DFT results

Q: What does DFT (PBEsol) give for Ca<sub>2</sub>MgTl<sub>4</sub>Al<sub>2</sub> (P-1) (ordered, space group P-1, 33% unlike pairs)?
A: The volumetric mass density is 7.266 g/cc, the mean distance to the closest neighbouring atom is 2.925 Å, the lattice constant a is 6.117 Å, the b is 8.522 Å and the unit-cell parameter c is 9.288 Å.